Computed values

## Fe7Ga3 (space group C2/m)
r2SCAN meta-GGA results
bulk modulus: 152 GPa